Within PET-MAD-S 1.6 (machine-learned potential), V₄Ga₂CN (P3̄m1, No. 164) is found to have a B_0 of 162 GPa.
Sc₄Ag₄AlIn₃ (Imm2, No. 44) was studied in OFR2 (remark: doubtful: it includes the strain energy of another functional's geometry), where its formation energy referenced to the P6̄m2 phases of ScAgIn and ScAgAl equals 3.092 meV/atom.
V₈Pt (I4/mmm, No. 139) was studied in TM, where its average volume per atom equals 13.4 Å^3/atom.
ordered Zr₂Ge₀.₅Si₀.₅ (I422, No. 97) was studied in DFT-PBEsol, where its softest optical mode frequency at q = 0 (negative if unstable) equals 137.5 cm^-1.